With BEEF-vdW, we obtain for orthorhombic Ca2Ag2Al (space group Immm) a formation energy of -0.30 eV/atom.